According to HSE06, a N–Y defect pair (N_{O}–Y_{Zr}) in monoclinic ZrO2 [P21/c, monoclinic] (charge -1, spin 1/2, on the O site with 4 Zr at a mean 2.21 Å, about C1 symmetry, nucleus: O with 3 Zr at 2.05 to 2.17 Å, 2.85 Å from the atom with the most spin) (remark: this charge is never the stable one) has an isotropic ¹⁷O hyperfine coupling a of -6.89 MHz, an axial ¹⁷O hyperfine coupling b (A∥ = a + 2b) of -4.86 MHz, a quadrupole coupling eQVzz/h of ¹⁷O of -0.63 MHz, a field-gradient asymmetry η of 0.41, a net spin on the atom (in its Voronoi cell) of 0.028 electrons and a net s spin on the atom (in its PAW sphere) of 0.001 electrons.